Calculated properties

## amorphous In-Zn-O with In:Zn = 1:2, O atom (bonded to 2 In and 2 Zn; 3.32 Å from the defect) at an O vacancy (charge +2; the missing O was bonded to 1 In and 3 Zn; nearest metals Zn at 2.3 Å, In at 2.4 Å, Zn at 2.8 Å, Zn at 2.9 Å and Zn at 3.0 Å)
LAK on r2SCAN geometries results
remark: such values missed their lab check; a learned potential made the glass
quadrupole coupling C_Q of ¹⁷O: 1.41 MHz